DFT results

Compound	Space group	System	Functional	Remark	Result
Ti2Ta2AlC3	#156	N replacing C (N_{C}) (site 2 of 6), 4.17% N	PBEsol	-	density of states within about 0.4 eV of the Fermi energy 0.279 states/eV per atom
hcp Ag	P63/mmc	Li substituting for Ag, 2.78% Li	r2SCAN+SOC	-	density of states within about 0.4 eV of the Fermi energy 0.267 states/eV per atom
TiMo2NbSe8	#25	-	HSE06	-	density of states within about 0.4 eV of the Fermi energy 0.374 states/eV per atom
Ni6TiSi2Ge2	#38	-	HSEsol	-	density of states within about 0.4 eV of the Fermi energy 0.365 states/eV per atom; enthalpy of mixing ΔH_mix from the P-6m2 end members Ni6TiGe4 and Ni6TiSi4 -9.316 meV atom⁻¹
HfZrPd2Cu2Al2	#115	-	r²SCAN	-	density of states within about 0.4 eV of the Fermi energy 0.388 states/eV per atom
LaRhGa	#129	-	PBEsol	-	density of states within about 0.4 eV of the Fermi energy 0.700 states/eV per atom
Ir8AgPtCu2	#44	-	HSE06	-	density of states within about 0.4 eV of the Fermi energy 0.803 states/eV per atom; enthalpy of mixing ΔH_mix from the Amm2 end members Ir4AgCu and Ir4PtCu 2.050 meV atom⁻¹
Zr4Sb2AsP	#164	neutral Zr-site vacancy (V_{Zr}) (3-fold site), 32-atom cell	LDA	-	density of states within about 0.4 eV of the Fermi energy 0.470 states/eV per atom
MgScMoO4	#74	Ta replacing Mo (Ta_{Mo}), 25% Ta	rev-vdW-DF2	-	density of states within about 0.4 eV of the Fermi energy 0.370 states/eV per atom
Ti3Nb2W2N7	#156	-	SOGGA	-	density of states within about 0.4 eV of the Fermi energy 0.377 states/eV per atom
HfTaW2Si2	#42	-	r2SCAN+SOC	-	density of states within about 0.4 eV of the Fermi energy 0.599 states/eV per atom
CuO	#131	Nb replacing Cu (Nb_{Cu}), 1 in 16	r2SCAN+D3(BJ)	doubtful: a missing or small moment may come from starting with too little spin, or none	density of states within about 0.4 eV of the Fermi energy 0.595 states/eV per atom
TiAl3-type Pd3In	-	Sn replacing In (Sn_{In}), 1 in 8	r2SCAN+D3(BJ)	doubtful: the average over energy may be far from the value at the Fermi level itself, and can even change the other way	density of states within about 0.4 eV of the Fermi energy 0.439 states/eV per atom
Ba3Ga5	#194	neutral Ba-site vacancy (V_{Ba}) (18-fold site), 32-atom cell	HISS	-	density of states within about 0.4 eV of the Fermi energy 0.306 states/eV per atom
Pt2Al3	#164	Ir replacing Al (Ir_{Al}) (11-fold site), 1 in 27	LDA	-	density of states within about 0.4 eV of the Fermi energy 0.259 states/eV per atom
TaRu3IrCo3	#115	-	LDA	-	density of states within about 0.4 eV of the Fermi energy 1.196 states/eV per atom